Computed values

compound; system; functional; remark; isotropic ¹⁷O hyperfine coupling [MHz]; principal ¹⁷O hyperfine value (smallest in size) [MHz]; principal ¹⁷O hyperfine value (middle in size) [MHz]; principal ¹⁷O hyperfine value (largest in size) [MHz]
amorphous InGaZnO4 of low density (5.53 g/cm³); "O atom (neighbours Zn at 1.91 Å (which has 4 O), In at 2.04 Å (4 O), In at 2.09 Å (4 O); 1.81 Å from the defect) at an O vacancy (charge +1; the missing O was bonded to 3 In and 1 Zn; nearest metals In at 1.9 Å, Zn at 2.2 Å, In at 2.5 Å, In at 2.8 Å and In at 2.9 Å)"; LAK on r2SCAN geometries; "not checked against measurements; a learned potential made the glass; this form is never the stable one in HSE06"; -80.0; -71.0; -71.0; -98.0